Simulation summary

FrNaSe (P4/nmm); PBEsol; mean electronic relative permittivity: 4.613; long-wavelength refractive index (mean over directions): 2.148; birefringence (extraordinary less ordinary index): -0.008
BaZnSi (P63/mmc); PBEsol; formation energy: -0.40 eV per atom
BrCl3Na4 (Amm2, No. 38), on the lattice of Ag4BrCl3; PBEsol; lowest optical phonon at the zone centre (negative if imaginary): -35.32 cm⁻¹; mean electronic relative permittivity: 2.252; long-wavelength refractive index (mean over directions): 1.501
Al4As5Ga (I-4, No. 82); PET-MAD-S 1.6 (machine-learned potential); shear modulus (Hill average): 39.96 GPa; Young's modulus (Hill average): 100.0 GPa; Poisson's ratio (Hill average): 0.252; Vickers hardness (empirical estimate): 6.033 GPa; longitudinal speed of sound in a polycrystal: 5.484 km/s; transverse speed of sound in a polycrystal: 3.159 km/s